| compound | case | method | remark | log10 k_fwd (s⁻¹) at 200 °C | log10 k_fwd (s⁻¹) at 300 °C | log10 k_fwd (s⁻¹) at 400 °C |
|---|---|---|---|---|---|---|
| the reaction MoH2(EtCp)2* → MoH2(EtCp)* + (EtCp)* on Mo(110) precovered with 9.1 CO per nm² | 1.75 nm² cell | harmonic transition-state theory on r²SCAN+rVV10//rev-vdW-DF2 | the same calculation in rev-vdW-DF2 missed its lab check on clean surfaces' barriers; an adsorbate's ring lies on the surface, and has nearly left its metal; an adsorbed state may be short-lived; the barrier may be far too high, as the path may not begin at the reactant's lowest pose; the barrier may be far too high, as the top wasn't joined to the reactant; no saddle, as the path falls straight to the products; may be too fast, as any rise to the separated fragments isn't counted | 0.2 | 2.3 | 3.8 |
| the reaction Ru(C2H5)Cp(CO)2* → Ru(cyclo[CCHCHCHCH])(C2H5)(CO)2* + H* on Ru(10-15) precovered with 8.9 O per nm² | 1.69 nm² cell | harmonic transition-state theory on rev-vdW-DF2 | this method missed its lab check on clean surfaces' barriers; the layer rearranges into a higher form than its reference, and a lower one may exist; the layer has a lower arrangement that the search missed; the search may have missed a lower arrangement of the layer; may be too fast, as any rise to the separated fragments isn't counted | 7.5 | 8.5 | 9.3 |